First-principles data

Formula, Space group, Functional, Remark, Energy of mixing from SrTiO3 and SrZrO3 in the Pm-3m structure [meV/atom]
TiZrSr2O6, #123, PBE+U, doubtful: it includes the strain energy of another functional's geometry, 10.83
Ti3ZrSr4O12, #229, PBE, doubtful: the cell and its end members may not have kept one structure, 11.06